ZrPCl in P3m1, -1.2% biaxial strain in the (0001) plane / PBE+D3(BJ) / energy relative to the unstrained cell: 3.111 meV/atom / mean in-plane stress, positive in tension: -1.574 GPa